crystal	case	theory	minimum Ga–In distance reached in the cell [Å]	d_min(In–In) reached in the cell [Å]
As2GaIn	primary knock-on gallium atom, CuAu-ordered zinc-blende lattice, recoiling atom coordinated by 4 As, 144-atom supercell at 0 K, launched along [0.33 -1 -0.5] (25° from the nearest bonded neighbour), 1.0 Å impact parameter on the As atom 2.3 Å ahead, one trajectory, recoil energy 11.9 eV	r²SCAN molecular dynamics	2.53	3.48